Computed values

With PET-OMAD-S (machine-learned potential), we obtain for Ti4Pd2Si3Ge [Amm2, #38] a formation energy per atom of -0.83 eV per atom.
With SevenNet-0+D3(BJ) (machine-learned potential), we obtain for Na2PdCl6 [R-3] a formation energy per atom of -1.20 eV per atom.